Computed values

[DFT-r2SCAN] Lu3Cu3Ga8 in Immm: shear elastic modulus = 53.0 GPa, Young's modulus of elasticity = 135 GPa, Poisson's ratio (μ) = 0.27, theoretical density = 9.07 g/cm³, modulus of hydrostatic compression = 97.1 GPa, A^U = 0.97